First-principles data

With SCAN+rVV10, we obtain for PtSnTe3S [P3m1] (+1% uniaxial strain parallel to [11-20]) a volume of 25.5 Å³/atom.

Calculations on AlP (aluminium phosphide) [P42/mnm] with r²SCAN yield a volume of 21.5 Å³/atom.